Calculated properties

DFT-HSE06 gives a Si atom (bonded to 3 Si at 2.36 Å and 1 Ge at 2.44 Å; 3.8 Å from the defect's centre; 7.4 Å into the Si0.75Ge0.25 from the Si0.75Ge0.25/SiO2 interface at the channel's upper face) at a Si vacancy (charge -2; 7.3 Å into the Si0.75Ge0.25 from the Si0.75Ge0.25/SiO2 interface at the channel's upper face) in a stack of HfO₂ with an interfacial layer of SiO₂ on Si₀.₇₅Ge₀.₂₅(001) strained to match silicon (remark: one small model of the interface; the alloy is an ordered stand-in; an unsure alignment) a silicon partial atomic charge (IAO scheme, ground state) of -0.02 e. DFT-HSE06 gives the Mn_Ga defect in zinc-blende GaAs (F4̄3m, no. 216) (defect charge -1, electron spin 5/2, local symmetry close to T_d) a total arsenic spin population of 0.12 electrons, a total gallium spin population of 0.17 electrons and a total manganese spin population of 4.71 electrons. r2SCAN+rVV10 predicts that a C atom (bonded to 2 H, C and Zn) of intact adsorbed ZnEt2 on amorphous HfO2 with 6.7 F per nm² (coverage 0.84 per nm²) (remark: one small patch, and a learned potential made the glass; the surface is metastable, as it has a lower form; a bond of the surface opens) has a d_C-H of 1.10 Å, a carbon–carbon bond length of 1.53 Å, a d_C-Zn of 1.95 Å and a height above the topmost non-hydrogen atom of the adsorbate-free surface of -0.7 Å. HSE06+D3(BJ) gives interstitial hydrogen near the interface between amorphous SiO₂ and monolayer MoS₂ (site 0.4 Å deep in the MoS₂ monolayer from interface 1, bound to 1 O (charge +1) or to 1 S (charge -1)) (remark: one site in one model; includes a wider rearrangement of the stack; its depth differs with its charge; this method missed its lab check) a Fermi level at the +1/0 charge-state crossover, relative to the monolayer MoS₂ VBM of 1.75 eV, an E_CBM(monolayer MoS₂) − ε(+1/0) of 0.37 eV, a thermodynamic transition level ε(+1/0) relative to the valence band maximum of amorphous SiO₂ of 4.45 eV and an E_CBM(a-SiO₂) − ε(+1/0) of 3.02 eV. B3LYP-D4/C-PCM gives INT3 for the aqueous F⁻ cleavage of the Si-Ge bond in the SiH₂(GeH₃)-GeH₃ cluster model of SiGe (6 further explicit waters, etchant at 1 mol/L, associative path; at this point: with the bond broken and a new group on the center) a r(Si–Ge_leaving) of 6.016 Å. r2SCAN+rVV10 predicts that the band of the symmetric N-H stretch of hydrogen-bonded NH2 bonded to Si (one mode per cell) at the reacting site after the step Ru(dmbd)(CO)3 → Ru(dmbd)(CO)2* + CO (dmbd = 2,3-dimethylbutadiene) on β-Si₃N₄(0001) with 6.0 NH₂/nm² and 6.0 NH/nm² (1.5 nm² supercell) (remark: not checked against measurements; the product may have lower forms) has an IR intensity per cell with the field normal to the surface of 19 km/mol. HSE06 on r2SCAN geometries predicts that a Ga atom (bonded to 4 O; 3.64 Å from the defect) at an O vacancy holding one H (charge +1; as H on metal; the missing O was bonded to 3 Ga; nearest metals Ga at 1.8 Å, Ga at 1.9 Å, Ga at 2.2 Å, Ga at 3.6 Å and Ga at 3.8 Å) in amorphous In-Ga oxide (In:Ga = 1:5) (remark: such values missed their lab check; a learned potential made the glass) has a ⁷¹Ga quadrupolar coupling constant C_Q of -21.0 MHz. HSE06 on r2SCAN geometries predicts that an In atom (bonded to 5 O; to 6 O without the defect; 2.38 Å from the defect) at an O vacancy (charge +2; the missing O was bonded to 2 In and 2 Zn; nearest metals Zn at 2.1 Å, In at 2.4 Å, Zn at 2.5 Å, In at 2.7 Å and In at 3.2 Å) in amorphous In-Zn oxide (In:Zn = 2:1) (remark: such values missed their lab check, which had only other elements; a learned potential made the glass) has a ¹¹⁵In quadrupolar coupling constant C_Q of -308 MHz. ωB97X-D3(BJ) predicts that gaseous BMe2(acac) (name: (acetylacetonato)dimethylborane) has a charge on the B atom from Hirshfeld population analysis (HPA) of 0.14 e, a least positive Hirshfeld charge on one methyl ligand of -0.14 e, a most positive net charge on a single CH3 ligand from Hirshfeld population analysis of -0.13 e and a Hirshfeld partial charge on the acetylacetonate (acac) group of 0.13 e. harmonic transition-state theory on r2SCAN+rVV10//rev-vdW-DF2 predicts that the reaction Al(CH3)2Cl* → Al(CH3)Cl* + CH3* on Al-terminated Al3Ta(110) precovered with 15.1 F per nm² (1.4 nm² cell) (remark: the same calculation in rev-vdW-DF2 missed its lab check on clean surfaces' barriers; the layer has a lower arrangement that the search missed; the saddle has no imaginary mode on a rigid slab; the surface itself rearranges; counts from the reactant's rearranged layer; the search may have missed a lower arrangement of the layer; may include a further rebuilding of the surface; any barrier to entering the layer is left out; may be too fast, as any rise to the separated fragments isn't counted) has a log10(s_r) at 300 °C, with s_r the reactive sticking coefficient without blocking by the layer of -6.3. DFT-r2SCAN predicts that an O atom (bonded to 2 Ga; to 3 Ga without the defect; 2.64 Å from the defect) at an O vacancy holding one H (charge -1; as H on metal; the missing O was bonded to 2 In and 2 Ga; nearest metals Ga at 2.3 Å, In at 2.3 Å, Ga at 2.5 Å, In at 2.7 Å and Ga at 2.8 Å) in amorphous indium gallium oxide with an atomic In:Ga ratio of 1:1 (remark: such values missed their lab check; a learned potential made the glass; it may ionize in a larger cell; metals trap two of the electrons, and in HSE06 such forms are almost never as stable as charge +1) has an oxygen-17 quadrupolar coupling C_Q of 5.88 MHz and a η_Q of 0.60. PBE0-D3(BJ)//ωB97X-D3(BJ) predicts that gaseous MnCp(CO)2(CNMe) (name: dicarbonyl(cyclopentadienyl)(methyl isocyanide)manganese) (remark: not checked against measurements; the ion is at best metastable) has a VDE (anion) of 1.09 eV. r2SCAN+rVV10 gives a short-circuited metal-insulator-metal stack (metal: Mo(110), insulator: wurtzite Al₀.₆₇Sc₀.₃₃N(0001)) (8 cation planes thick, ordered alloy with zigzag chains of the rarer cation, bcc Mo strained to fit the film, single domain, with Si in place of all the outermost cations at its top interface) (remark: not checked against measurements; an interface reacted; such voltages were far off in lab checks, mostly with the wrong sign) a built-in potential at zero displacement field (top minus bottom electron barrier) of 0.23 V. ωB97M-V/C-PCM//B3LYP-D4 gives the aqueous reaction SiH2F(SiH3) + H2O → SiHF(OH)(SiH3) + H2 (undissociated molecules at 1 mol/L in pure water, no explicit solvent) (remark: checked against only a few measurements) a change in Gibbs energy on reaction at 25 °C of -88.4 kJ/mol. RPBE on rescaled rev-vdW-DF2 geometries gives substitutional S replacing one Si atom in the outermost plane of the Si-terminated C49-TiSi₂(021) surface (a < c < b setting) (remark: the same calculation in rev-vdW-DF2 missed its lab check on pure metals; the real surface would probably be partly covered by its own adatoms) an energy to replace one silicon atom with sulfur, using gaseous H₂S minus H₂ as the source and solid silicon as the sink of -1.19 eV and a segregation energy ΔE_seg referenced to a like site 5.4 Å beneath the surface (negative values favour this site) of -2.03 eV. r2SCAN+rVV10 gives the band of the rock of CH3 bonded to C (mixed with the rock of CH2 bonded to C and N; the lower in wavenumber of 2 such; 2 modes per cell) at the reacting site after the step Hf(NEtMe)4 → Hf(NEtMe)3* + NEtMe* on clean α-quartz SiO₂(0001), its surface capped by siloxane (Si-O-Si) bridges (1.4 nm² supercell) (remark: such values missed their lab check in r2SCAN+rVV10; the product may have lower forms) a lower end of the band's harmonic frequency range of 794 cm^-1 and a highest harmonic normal-mode frequency within the band of 800 cm^-1. transition-state theory on r2SCAN+rVV10 predicts that the reaction Si-H* + SiH2Me2 → Si-SiHMe2* + H2 (ligand exchange on a hydrogen-ended surface) on 2×1-reconstructed Si(100) surface with each dimer atom capped by a single hydrogen atom (1.18 nm² surface cell) (remark: not checked against measurements) has a log10 of the reaction rate per free site (s⁻¹) from the gas phase at 1 Torr and 100 °C of -25.5, a log10 of the reaction rate per free site (s⁻¹) from the gas phase at 1 Torr and 200 °C of -19.6, a log10 of the reaction rate per free site (s⁻¹) from the gas phase at 1 Torr and 300 °C of -15.7, a log10 of the reaction rate per free site (s⁻¹) from the gas phase at 1 Torr and 400 °C of -12.9, a common logarithm of the rate coefficient in s⁻¹ for reaction from the adsorbed state at T = 100 °C of -17.8 and a common logarithm of the rate coefficient in s⁻¹ for reaction from the adsorbed state at T = 200 °C of -11.3. PBEsol on HSE06 geometries gives an O vacancy with added F (charge +1; 5.5 Å into the amorphous HfO2 from the interface; nearest its centre are F at 0.0 Å, Hf at 2.1 Å and Hf at 2.1 Å) in a stack of a-HfO₂/a-In₂O₃ stack (remark: atoms' shifts narrowly missed their lab check; one small model of the interface) a defect-induced O 1s core-level binding energy shift (initial-state approximation, single atom at 3.0 Å from the defect centre, 3rd highest in value of 3 groups there) of 0.01 eV, an O 1s initial-state CLS induced by the defect, mean over 2 atoms at a distance of 3.0 Å from the defect centre, 2nd highest in value among 3 atom classes at that distance of 0.14 eV, a defect-induced chemical shift of the oxygen 1s binding energy (initial state, one atom, highest value among 3 environments at 3.0 Å from the defect centre) of 0.21 eV, an O 1s ΔBE due to the defect (initial state, single atom, r = 3.1 Å from the defect centre) of 0.11 eV, a defect-induced initial-state Hf 4f binding-energy shift for one atom 3.3 Å from the defect center (lower-valued of 2 site types at that distance) of -0.02 eV and a defect-induced Hf 4f core-level binding energy shift (initial-state approximation, single atom at 3.3 Å from the defect centre, higher-valued of 2 groups there) of 0.05 eV. ωB97X-D3(BJ) gives the transition state of the gas-phase protolysis MoOF4 + CH3CH(CH3)OH → MoO(CH3CH(CH3)O)F3 + HF (singlet path) a breaking molybdenum–fluorine bond distance of 2.21 Å, a Mo-F Mayer bond order (breaking bond) of 0.42, a breaking hydrogen–oxygen bond distance of 1.18 Å, a H-O Mayer bond order (breaking bond) of 0.49, an interatomic distance R(Mo-O) of the incipient bond of 2.02 Å and a Mayer bond order between the bond-forming Mo and O atoms of 0.67. CCSD(T)//ωB97X-D3(BJ) gives the gas-phase abstraction SiCl(CH3)3 + F → SiCl(CH2)(CH3)2 + HF a heat of reaction ΔH at 298 K of -141.7 kJ/mol. PBE0-D3(BJ)/SMD//B3LYP-D4 gives Si-O bond breaking by HF₂⁻(aq) in a cluster model of hydrogen silsesquioxane (SiH(OSiH₃)₂-OSiH₃) (3 added explicit waters, c(etchant) = 1 mol/L, along the associative path) (remark: this method missed its lab check) a Gibbs energy change ΔG for forming the prereaction complex from the separated reactants at 25 °C of 42.1 kJ/mol, a G_rel of the 1st intermediate (adduct, T = 25 °C, referenced to separated reactants) of 45.2 kJ/mol, a Gibbs energy ΔG at 25 °C of transition state 2 (2 hydrogen transfers) referenced to infinitely separated reactants of 56.8 kJ/mol, a ΔG(IM2) relative to isolated reactants (adduct, T = 25 °C) of 48.2 kJ/mol, an Int3 adduct free energy vs. free reactants (25 °C) of 51.5 kJ/mol and a G(TS3, Si-O breaking) − ΣG(isolated reactants) at 25 °C of 55.4 kJ/mol. RPBE//rev-vdW-DF2 gives the elementary step AlH* → Al* + H* on the Al-terminated (101̄1) surface of Ni₂Al₃ (remark: this method puts whole depositions too far uphill) a reaction energy for separately adsorbed reactants and products of -0.22 eV. harmonic transition-state theory on RPBE//rev-vdW-DF2 gives N₂O* decomposition to N₂* and O* on the (110) face of molybdenum carrying 2.3 acetylacetonate groups per square nanometer (1.75 nm² cell, acac: acetylacetonate) (remark: the layer has a lower arrangement that the search missed; the layer rearranges into a higher form than its reference, and a lower one may exist) a log10(s_r) at 300 °C, with s_r the reactive sticking coefficient without blocking by the layer of 0.0. DFT-r2SCAN predicts that an O atom (bonded to 2 In, 1 Ga and 1 Zn; 3.77 Å from the defect) at interstitial H (charge -1; as a hydroxyl; nearest metals Zn at 2.2 Å, In at 2.4 Å, In at 2.6 Å, In at 2.8 Å and Ga at 3.3 Å) in non-crystalline In–Ga–Zn oxide with [In]:[Ga]:[Zn] = 2:3:1 (remark: such values missed their lab check; a learned potential made the glass; metals trap two of the electrons, and in HSE06 such forms are almost never as stable as charge +1) has an oxygen-17 quadrupolar coupling C_Q of -4.16 MHz and a η_Q of 0.75.